Computed values

## ZrIn3 (I4/mmm), (100) surface, 8.4 Å film
r²SCAN+SOC results
DOS within ~0.2 eV of E<sub>F</sub>: 0.718 states/eV per atom

## IrNi5 (Cm)
vdW-DF results
DOS within ~0.2 eV of E<sub>F</sub>: 1.684 states/eV per atom
spin polarization around the Fermi energy: -59.50 %
maximum atom-resolved spin moment: 0.732 μB

## Nb<sub>3</sub>Ti<sub>3</sub>Ge<sub>2</sub>Si (P-62m, #189), (10-10) surface plane, thickness t = 5.9 Å
HSE06 results
DOS within ~0.2 eV of E<sub>F</sub>: 0.802 states/eV per atom

## Co<sub>3</sub>Zr<sub>2</sub>Si<sub>4</sub> (Cmce, #64), (110) surface plane, thickness t = 7.2 Å
LDA results
DOS within ~0.2 eV of E<sub>F</sub>: 0.806 states/eV per atom

## Ba5Mg4In4 (C2/m), (101) surface, 9.4 Å film
PBEsol results
remark: doubtful: the cells may differ in a second way, such as a distortion that only some of them made, so their differences needn't come from the stated change
DOS within ~0.2 eV of E<sub>F</sub>: 0.665 states/eV per atom

## Sn<sub>4</sub>Zn<sub>2</sub>Sr<sub>3</sub>, (110)-cut slab, ~9 Å thick, indexed on the ordered crystal's axes
r²SCAN results
DOS within ~0.2 eV of E<sub>F</sub>: 0.471 states/eV per atom

## Rh<sub>2</sub>KP<sub>2</sub> (I4/mmm, #139), (100) surface plane, thickness t = 7.8 Å
r²SCAN+D3(BJ)-ATM results
DOS within ~0.2 eV of E<sub>F</sub>: 0.647 states/eV per atom

## AuTa<sub>4</sub>, (001)-cut slab, approximately 11 Å thick, {110} in cubic notation
PBEsol results
DOS within ~0.2 eV of E<sub>F</sub>: 0.850 states/eV per atom

## Ag<sub>2</sub>IrY<sub>3</sub> (P-3m1, #164)
PBEsol results
DOS within ~0.2 eV of E<sub>F</sub>: 0.672 states/eV per atom
Hill shear modulus: 36.17 GPa
VRH-averaged elastic modulus E: 96.44 GPa
C11: 146.8 GPa
C12: 80.33 GPa
C13: 65.16 GPa

## Al<sub>3</sub>Cu<sub>2</sub>Rh (P-3m1, #164)
PBEsol results
DOS within ~0.2 eV of E<sub>F</sub>: 0.227 states/eV per atom
Hill shear modulus: 64.95 GPa
VRH-averaged elastic modulus E: 171.4 GPa
C11: 276.0 GPa
C12: 119.0 GPa
C13: 81.77 GPa

## Al<sub>3</sub>Pd<sub>2</sub>PtZr<sub>3</sub> (P-62m, #189), (10-10) surface plane, thickness t = 6.0 Å
WC results
DOS within ~0.2 eV of E<sub>F</sub>: 0.801 states/eV per atom

## TiZr<sub>2</sub>Si<sub>2</sub> (P4/mbm, #127), (100) surface plane, thickness t = 13.6 Å
GAM results
DOS within ~0.2 eV of E<sub>F</sub>: 1.020 states/eV per atom